DFT results

Q: What does SevenNet-l3i5+D3(BJ) (machine-learned potential) give for tetragonal SnSiS₄ (space group P4̄m2)?
A: The isotropic shear modulus μ (Hill approximation) is 12.34 GPa, the Hill Young's modulus E_H is 31.88 GPa, the C11 is 109.2 GPa, the C12 is -2.28 GPa, the C13 is 11.92 GPa and the C33 is 21.53 GPa.